Computed values

- rhombohedral Sc-Ni compound Sc₃Ni₄ (space group R-3): DFT (r2SCAN) mean Bader charge (Sc) 1.50 e, mean Bader charge (Ni) -1.13 e
- orthorhombic niobium tin antimonide (Nb₁₄SnSb) (space group Cmmm): DFT (r2SCAN) reflectance (450 nm) 53 %, reflectance (550 nm) 58 %, reflectance (633 nm) 62 %, reflectance (650 nm) 63 %